| formula | space group | functional | remark | energy of mixing from LaZnAl and LaZnIn in the C2/m structure [meV/atom] |
|---|---|---|---|---|
| ordered LaZnAl0.25In0.75 | Pm, No. 6 | WC | doubtful: it includes the strain energy of another functional's geometry | 3.598 |